Compound; System; Functional; Remark; ¹⁷O QCC (C_Q) [MHz]
am-InGaZnO4; O atom (bonded to 2 Ga and 1 Zn at 1.80 to 2.06 Å), quenched sample no. 2, free of defects; r2SCAN with semicore states; "such values missed their lab check; a learned potential made the glass"; 5.60